1. tetragonal CoIr₄Zn [P4/mmm, #123]: rVV10 net moment 0.22 μB per atom
2. tetragonal ZrMn₂Pd₉ [P4/mmm, #123]: DFT (LDA) net moment 0.69 μB per atom
3. tetragonal GdSCl [P4/nmm, #129]: TASK net moment 2.33 μB per atom
4. rhombohedral Eu₃SnZnTe₅ [R3m, #160], (0001)-plane biaxial strain: -1.5%: hybrid DFT (HSE06) net moment 2.10 μB per atom